Within rev-vdW-DF2, the reaction MoH2Cp2* → MoH2(Cp)* + (Cp)* on Mo(110) precovered with 6.8 O per nm² (1.75 nm² of surface per periodic cell) (remark: this method missed its lab check on clean surfaces' barriers) is found to have an activation barrier from the adsorbed reactant of 0.06 eV and an energy of the transition state relative to the gas-phase reactant of -2.99 eV.

Within rev-vdW-DF2, H loss from adsorbed cyclopentadienyl to give cyclo[CCHCHCHCH]* and H* on Ir(111) (remark: this method missed its lab check) is found to have an activation barrier from the adsorbed reactant of 1.15 eV.

the reaction Al(C2H5)3F* → Al(C2H5)2F* + C2H5* on Al-terminated Al3Ti(110) was studied in r2SCAN+rVV10//rev-vdW-DF2 (remark: the same calculation in rev-vdW-DF2 missed its lab check), where its activation barrier from the adsorbed reactant equals 0.39 eV.

the elementary step *HI → *H + *I on Ru(0001) was studied in RPBE//rev-vdW-DF2 (remark: the path may rise further; only an estimate, as no saddle converged), where its activation barrier from the adsorbed reactant equals 0.02 eV and its energy of the transition state relative to the gas-phase reactant equals -0.16 eV.